DFT results

We ran HSE06 on Sr2NiPtO6 [P-3m1] and found that its calculated smallest direct gap is 2.457 eV.